Compound & System & Functional & Remark & Result \\
\hline
the reaction HCOOH* → CHOH* + O* on Rh(111) precovered with 1.9 acac per nm² & 1.57 nm² cell, acac: acetylacetonate & r²SCAN+rVV10//rev-vdW-DF2 & the same calculation in rev-vdW-DF2 missed its lab check on clean surfaces' barriers; the barrier may be too high, as the path starts above the reactants' lowest state; the slab's lower magnetic state isn't used & activation barrier relative to the adsorbed reactant 1.13 eV; transition-state energy relative to the separately adsorbed products 1.01 eV; apparent activation energy relative to the gas-phase reactant 0.12 eV \\
reaction Ir(CH2CHCHCH2)(Cp)* → Ir(Cp)* + CH2CHCHCH2* on Ir(211) precovered with 7.7 CO per nm² & cell cross-section 1.82 nm^2 & rev-vdW-DF2 & this method missed its lab check on clean surfaces' barriers; the saddle has no imaginary mode on a rigid slab & activation barrier relative to the adsorbed reactant 0.31 eV; apparent activation energy relative to the gas-phase reactant -2.57 eV; coverage-induced shift of the transition-state energy from its clean-surface value, both relative to the gas phase 1.73 eV \\
reaction Ru(C2H5)Cp(CO)2* → Ru(C2H5)(CO)2* + (Cp)* on Ru(10-15) precovered with 11.8 H per nm² & cell cross-section 1.69 nm^2 & optB88-vdW//rev-vdW-DF2 & the same calculation in rev-vdW-DF2 missed its lab check on clean surfaces' barriers; the barrier may be too high, as the path starts above the reactants' lowest state; DFT didn't follow the whole path & activation barrier relative to the adsorbed reactant 1.08 eV; apparent activation energy relative to the gas-phase reactant -0.82 eV \\